{"formula": "OH on a GaN(10-10) slab terminated by one NH2 per top Ga atom and one H per top N atom", "case": "coverage 1.01 per nm², reacted: its O on 1 Ga, H2N came loose from the slab, and in the surface 1 Ga-N bond opened", "xc": "RPBE-D3//r2SCAN+rVV10", "remark": "not checked against measurements; other products may be lower", "adsorption energy with surface reaction, referenced to the gas-phase molecule (exothermic negative) [eV]": -1.33}
{"formula": "α-cristobalite SiO2(101) with 2.4 trimethylsilyl-capped oxygen atoms and 2.4 OH groups per nm²", "case": "band of the antisymmetric Si-C stretch of CH3 bonded to Si (mixed with the rock of CH3 bonded to Si; 3 modes per cell), simulation cell of 1.6 nm²", "xc": "PBEsol", "remark": "one of several forms of this termination", "bond length averaged over the stretching bonds [angstrom]": 1.864}
{"formula": "initially bare monoclinic WO3 (001) surface at a HCl coverage of 2.8 nm⁻²", "case": "removal of one surface atom as WO2Cl2(g), cell area 1.08 nm²", "xc": "r2SCAN+rVV10", "remark": "not checked against measurements; an upper bound", "E_rem, lowest value among the sites found, any ligands sourced from the surface [eV]": 4.18}
{"formula": "O vacancy near an interface of the HfO2/SiO2/Si(110) stack", "case": "site bound to 2 Si in amorphous SiO2, 0.2 Å from interface 1, where SiO2 meets the upper (110) face of silicon", "xc": "r2SCAN", "remark": "one site in one model; one charge is only metastable; the same calculation in HSE06 missed its lab check", "E(+1/0) − E_V, with E_V of Si [eV]": -2.70, "E(0/-1) − E_V, with E_V of Si [eV]": 2.69}
{"formula": "the aqueous equilibrium [SnCl2(H2O)] ⇌ [SnCl2(OH)]⁻ + H⁺", "xc": "ωB97M-V/SMD//B3LYP-D4 with no outer waters and a literature proton hydration energy", "remark": "this method missed its lab check; the method's mean absolute error on like measurements is 4.1 log units", "−log₁₀ K_a (T = 25 °C)": 2.4, "standard Gibbs free energy of reaction at 25 °C [kJ mol⁻¹]": 13.9}
{"formula": "gaseous Co(EtCp)(HCOO)", "xc": "PBE0-D3(BJ)//ωB97X-D3(BJ)", "remark": "a ground state's spin is unsure", "energy of the doublet relative to the quartet [kJ mol⁻¹]": 33.6}
{"formula": "otherwise clean 2×1-reconstructed Si(001) with one Ge atom at the closest like top site that shares no bond with the site", "case": "reaction SiH2Cl* → SiH2* + Cl* (decomposition of an adsorbed fragment; the group's Cl moves to a surface Si atom that is three or more bonds from its site, and its Si atom bonds to a surface Si atom that is two bonds from its site) at the two atoms of one dimer (Si-SiH2Cl and Si-Cl), surface supercell of 2.36 nm²", "xc": "transition-state theory on HSE06-D3(BJ)//r2SCAN+rVV10", "remark": "r2SCAN+rVV10 missed its lab check on barriers; a state with two lone dangling bonds may have a lower, spin-polarized form; the reference surface relaxed to a lower form", "common logarithm of the reaction rate constant over the barrier (s⁻¹) at T = 400 °C": 7.8, "common logarithm of the reaction rate constant over the barrier (s⁻¹) at T = 600 °C": 8.7, "common logarithm of the reaction rate constant over the barrier (s⁻¹) at T = 800 °C": 9.3, "common logarithm of the reaction rate constant over the barrier (s⁻¹) at T = 1000 °C": 9.7}
{"formula": "antiparallel bilayer of CdI2-type ZnCl2 on PtS2 midway between AbC AcB and AbC BaC stacking", "case": "bottom-up stacking notation, uppercase anions, strained into a commensurate 1×1 cell", "xc": "rev-vdW-DF2", "remark": "not checked against measurements", "total energy relative to the AbC AcB stacking [meV per unit cell]": 12.66, "interlayer spacing d (between the facing atomic planes) [angstrom]": 3.151, "change in electrostatic potential from the bottom vacuum to the top vacuum [mV]": 151.1}
{"formula": "amorphous GaZnO_x (Ga/Zn = 1/5)", "case": "12 Ga atoms, quenched structure 5, no defects", "xc": "r2SCAN", "remark": "not checked against measurements; a learned potential made the glass", "mean initial-state ΔE_B(Ga 1s) for the 12 sites with Ga–O coordination number 4 (zero at the mean of all Ga sites) [eV]": 0.00}
{"formula": "gaseous GeH2(NHMe2)", "case": "name: (dimethylamine)dihydridogermanium", "xc": "G0W0@ωB97X-D3(BJ)//ωB97X-D3(BJ)", "ionisation energy of occupied level 7, counted from the highest, degenerate levels grouped [eV]": 16.3, "ionisation energy of occupied level 8, counted from the highest, degenerate levels grouped [eV]": 17.6, "ionisation energy of occupied level 9, counted from the highest, degenerate levels grouped [eV]": 18.0}
{"formula": "gaseous Sn(NH2)2", "case": "name: diamidotin", "xc": "G0W0@ωB97X-D3(BJ)//ωB97X-D3(BJ)", "remark": "not checked against measurements", "ionisation energy of occupied level 8, counted from the highest, degenerate levels grouped [eV]": 25.7}
{"formula": "the reaction acac* → CH3C(O)CHC(CH2)O* + H* on Al-terminated Ni2Al3(10-11)", "case": "acac: acetylacetonate", "xc": "RPBE//rev-vdW-DF2", "remark": "not checked against measurements", "ΔE_rxn (species adsorbed separately) [eV]": -0.50}
{"formula": "amorphous InGaO_x (In/Ga = 1/1)", "case": "O atom (bonded to 3 In and 1 Ga at 1.85 to 2.42 Å), quenched structure 5, no defects", "xc": "LAK on r2SCAN geometries", "remark": "such values missed their lab check; a learned potential made the glass", "¹⁷O quadrupolar coupling constant C_Q [MHz]": -2.05}
{"formula": "gaseous HMe-amd", "case": "name: N,N'-dimethylacetamidine", "xc": "binary-encounter-Bethe (BEB) theory on G0W0 levels//ωB97X-D3(BJ)", "remark": "not checked against measurements", "Maxwellian-averaged ionization rate coefficient at an electron temperature of 2 eV [m³/s]": 5.2e-16, "Maxwellian-averaged ionization rate coefficient at an electron temperature of 3 eV [m³/s]": 3.6e-15, "Maxwellian-averaged ionization rate coefficient at an electron temperature of 5 eV [m³/s]": 2.2e-14, "Maxwellian-averaged ionization rate coefficient at an electron temperature of 10 eV [m³/s]": 1.1e-13}
{"formula": "H/Ru(0001) (1 ML, fcc hollow)", "case": "C atom (in C8H21HfO4; bonded to 3 H and C; C-C 1.52 Å; one of 3 alike) of reacted Hf(OEt)4 (turned into C8H21HfO4 (with H from the slab, on Ru)), surface coverage 0.63 nm⁻²", "xc": "RPBE ΔSCF on r2SCAN+rVV10 geometries", "remark": "its lab check passed, but had no case like this; other products may be lower", "C 1s binding energy (referenced to the Fermi level, calibrated to one measured line) [eV]": 284.63}
{"formula": "amorphous InGaZnO4 quenched at 3 K/ps", "case": "O atom (neighbours Ga at 2.00 Å (which has 5 O), Zn at 2.10 Å (4 O), In at 2.14 Å (5 O), In at 2.43 Å (6 O); 1.91 Å from the defect) at an O vacancy (charge +2; the missing O was bonded to 2 In and 2 Ga; nearest metals Ga at 2.0 Å, Ga at 2.3 Å, In at 2.5 Å, In at 2.5 Å and Ga at 3.0 Å), 1 eV line broadening, absolute energy scale set by the measured peak of ZnO", "xc": "r2SCAN with half a core hole", "remark": "not checked against measurements; a learned potential made the glass", "absolute height of the 1st of 3 peaks in the oxygen K-edge absorption spectrum [Mb]": 1.41, "absolute height of the 2nd of 3 peaks in the oxygen K-edge absorption spectrum [Mb]": 0.74, "O K-edge absorption cross section at the 3rd of 3 peaks [Mb]": 0.51}